[r²SCAN+rVV10] C8H5NiS5 (P21), at 6 gigapascals: magnetic moment = 0.1 Bohr magnetons per atom